Calculated properties

Co4EuP3 (space group P4/mmm, No. 123)
functional: HSE06
remark: doubtful: it includes the strain energy of another functional's geometry
formation enthalpy: -0.51 eV atom⁻¹

PdB2SiO6 (space group R-3, No. 148)
functional: GAM
formation enthalpy: -1.59 eV atom⁻¹

Sn2VS6 (space group R-3, No. 148)
functional: RPA@r2SCAN
formation enthalpy: -0.67 eV atom⁻¹

InZn2Sb2 (space group I4/mmm, No. 139)
functional: HSE06
remark: doubtful: it includes the strain energy of another functional's geometry
formation enthalpy: 0.02 eV atom⁻¹

Sn3InNi2 (space group Pn-3m, No. 224)
functional: r2SCAN+rVV10
formation enthalpy: -0.20 eV atom⁻¹

Re4Se3Te5 (space group Cm)
functional: optPBE-vdW
remark: doubtful: it includes the strain energy of another functional's geometry
formation enthalpy: 0.01 eV atom⁻¹

V3Zr (space group P4/nmm, No. 129)
functional: SevenNet-l3i5 (machine-learned potential)
formation enthalpy: 0.06 eV atom⁻¹

InMg2SrGe (space group I4mm, No. 107)
functional: PET-OMat-S (machine-learned potential)
formation enthalpy: -0.39 eV atom⁻¹

Mo3Ta4 (space group I4/mmm, No. 139)
functional: MS-B86bl
remark: doubtful: it includes the strain energy of another functional's geometry
formation enthalpy: -0.17 eV atom⁻¹

LaH2I (space group R-3m)
functional: r2SCAN+D3(BJ)
formation enthalpy: -1.23 eV atom⁻¹

MgCdZnHgS4 (space group I-4)
functional: r2SCAN
formation enthalpy: -0.90 eV atom⁻¹

BiCdZnNaKSb (space group P3m1, No. 156)
functional: r2SCAN
formation enthalpy: -0.38 eV atom⁻¹

In2Ti6O (space group Fm-3m, No. 225)
functional: SCAN
formation enthalpy: -0.88 eV atom⁻¹

BiSnAg2Te4 (space group Imma, No. 74), Imma atomic arrangement with 46% mixed pairs
functional: PET-MAD-S 1.6 (machine-learned potential)
formation enthalpy: -0.19 eV atom⁻¹

CoFePI (space group Pmm2, No. 25)
functional: rev-vdW-DF2
formation enthalpy: -0.11 eV atom⁻¹

Ta3P4 (space group Immm)
functional: PET-OMat-S (machine-learned potential)
formation enthalpy: -0.66 eV atom⁻¹